Simulation summary

Task: estimate the r2SCAN+rVV10 result for the reaction H* + H* → H2(g) (recombinative desorption) at an adatom and the nearest rest atom (Ge-H and Sn-H) on otherwise clean Ge(111)-2×2 with adatoms (1.66 nm² cell) (remark: not checked against measurements).
Answer: reaction energy (to the separated products) 0.14 eV, reaction energy (to the adsorbed products, before desorption) 0.12 eV and desorption energy of the gaseous product 0.02 eV

Q: What does r2SCAN+rVV10 give for the ligand transfer F* + CCl4 → Cl* + CFCl3, which hands Cl to a top Zn atom (originally bonded to 5 F) on ZnF<sub>2</sub> surface with (110) orientation (1.65 nm² supercell)?
A: The zero-point correction to the adsorption energy before reaction is 0 eV and the zero-point correction to the reaction energy (from the separated reactants to the separated products) is 0.02 eV.

Q: What does r2SCAN on r2SCAN+rVV10 geometries give for a free-standing GeO<sub>2</sub>(100) thin film (rutile, P42/mnm, 6 cation layers) ((2×2) surface cell of 51 Å², 3 H<sub>2</sub>O adsorbed per side) (remark: not checked against measurements)?
A: The energy relative to the bulk rutile (P42/mnm) phase and free H2O at 0 K is 29.4 meV per cation.

Task: estimate the CCSD(T)//ωB97X-D3(BJ) result for dissociative electron ionisation of isolated MnH(CO)<sub>4</sub> (products: MnH(CO)<sub>3</sub>, CO⁺, 2 e⁻) (remark: not checked against measurements; some of this molecule's thresholds have a large triples correction; a ground state's spin is unsure; spin-contaminated).
Answer: thermochemical threshold energy at 0 K 15.86 eV

Q: What does hybrid DFT (HSE06) give for a H interstitial defect neighboring Ga replacing Mg in MgO (charge +1, spin 1/2, about C4v symmetry, nucleus: O with 1 H at 1.03 Å and 5 Mg at 1.93 to 2.18 Å, 1.03 Å from the atom with the most spin) (remark: this charge is never the stable one)?
A: The net p spin on the atom (in its PAW sphere) is 0.133 electrons.

Task: estimate the ωB97X-D3(BJ) result for the gas-phase reaction Ga(CH<sub>3</sub>)(NH<sub>2</sub>)<sub>2</sub> + NH<sub>3</sub> → Ga(NH<sub>2</sub>)<sub>3</sub> + CH<sub>4</sub>.
Answer: reaction entropy at 298 K and 1 bar -9.0 J/(mol K) and zero-point contribution to the reaction enthalpy -0.5 kJ/mol

Task: estimate the DFT (r2SCAN) result for Sn impurity in W<sub>2</sub>C (P-31m, trigonal) (rich limits from the elemental reference phases or the onset of spontaneous vacancy formation, neglecting secondary compound phases) (remark: not checked against measurements; a lower, disordered structure isn't counted; this route is in doubt).
Answer: equilibrium activation energy of diffusion as an interstitial, from its most stable site (W-rich) 5.74 eV and equilibrium activation energy of diffusion as an interstitial, from its most stable site (C-rich) 5.78 eV

Task: estimate the PBEsol on HSE06 geometries result for a H interstitial defect neighboring Ca replacing Al in alpha-Al<sub>2</sub>O<sub>3</sub> (R-3c, rhombohedral) (charge +2, spin 1, about C1 symmetry, nucleus: Ca with 6 O at 2.08 to 2.42 Å, part of the defect, 4.11 Å from the atom with the most spin) (remark: the isotropic part lacks core polarization).
Answer: isotropic ⁴³Ca hyperfine coupling a -10.7 MHz and axial ⁴³Ca hyperfine coupling b (A∥ = a + 2b) -1.62 MHz

Q: What does DD-PBE0 on HSE06 geometries give for Os replacing Al in AlN (charge +2, spin 1/2, about Cs symmetry, nucleus: Al with 4 N at 1.87 to 1.95 Å, 3.25 Å from the atom with the most spin, mean of 2 alike)?
A: The quadrupole coupling eQVzz/h of ²⁷Al is 5.53 MHz and the net spin on the atom (in its Voronoi cell) is 0.006 electrons.

Task: estimate the hybrid DFT (HSE06) result for Ga on Si's site near the interface of SiO2 on the polar faces of Al0.25Ga0.75N (2.3 Å into the amorphous SiO2 from interface 1, the metal face, (0001), of Al0.25Ga0.75N against SiO2, at a site bonded to 4 O) (remark: one site in one model).
Answer: net spin moment (charge state -1) 0.00 μB, length of the Ga atom's shortest bond, to O (charge state -1) 1.775 Å and intrinsic atomic orbital (IAO) charge of the Ga atom (charge state -1) 1.21 e

Task: estimate the DFT (r2SCAN) result for an O atom (bonded to 1 In and 2 Zn at 1.92 to 2.06 Å) in amorphous InZnO_x (In/Zn = 1/5) (sample 4, generated by quenching, no defect introduced) (remark: such values missed their lab check; a learned potential made the glass).
Answer: quadrupole coupling C_Q of ¹⁷O 4.99 MHz and field-gradient asymmetry η 0.69

Task: estimate the DFT (r2SCAN) result for an In atom (bonded to 5 O; 3.27 Å from the defect) at an O vacancy with one H 2.8 Å away (charge -1; as H on metal; the missing O was bonded to 3 In; the metals nearest to the vacant site are In at 1.4 Å, Zn at 2.0 Å, Zn at 2.4 Å, In at 2.5 Å and Zn at 3.2 Å) in amorphous In-Zn oxide (In:Zn = 2:1) (remark: not checked against measurements; a learned potential made the glass; the structure isn't a minimum in HSE06; it may ionize in a larger cell; metals trap two of the electrons, and in HSE06 such forms are almost never as stable as charge +1; without the cell's charged background, about 0.2 eV higher per unit of positive charge; with the core hole its sign may differ).
Answer: initial-state In 1s binding-energy shift (relative to its element's mean in the defect-free film) 0.34 eV and initial-state In 1s binding-energy shift (relative to the same atom without the defect) -0.07 eV